formula  case  theory  remark  result
a-SiO2 (1.4 free OH nm⁻²)  etch step (*O)3SiF + HF(g) + H2O(g) → (*O)2SiF2 + *OH + H2O(g) (HF breaking the Si-O back bond, with H2O as the proton's relay), reacting Si: initial d(Si-F) = 1.58 Å, d(Si-O) = 1.62, 1.64, 1.66 Å, 1.66 Å bond broken, 1.45 nm² supercell  r2SCAN+rVV10  a lower adsorbed state, with the proton already passed, may exist; one patch of a glass that a learned potential made; one site of one small amorphous model; the surface is metastable, as it has a lower form  ZPE(TS) − ZPE(adsorbed reactant) -0.03 eV; zero-point energy correction to the co-adsorption energy of the two reactant molecules 0.20 eV
(2×1)-reconstructed Si(100) surface with each dimer atom capped by a single Cl  etch step (*Si)2(*SiCl)CCl + HCl(g) → (*Si)(*SiCl)CHCl + *SiCl (HCl breaking the C-Si back bond; C in place of the reacting Si atom), 1.18 nm² supercell  r2SCAN+rVV10  -  ZPE(TS) − ZPE(adsorbed reactant) -0.06 eV; vibrational zero-point correction to the saddle-point energy relative to the infinitely separated reactants -0.05 eV; ΔZPE_ads (before reaction) 0.02 eV; zero-point vibrational energy (ZPVE) contribution to the reaction energy from isolated reactants to product 0.17 eV
H-passivated Si(001)-(2×1) with rebonded SB step edges  reaction H* + H* → H2(g) (recombinative desorption) at the two atoms of the upper terrace's last dimer (Ge-H and Ge-H), surface cell area 4.73 nm²  r2SCAN+rVV10  -  zero-point correction to the activation barrier -0.12 eV; change in the reaction energy on including ZPE, with the products fully separated -0.14 eV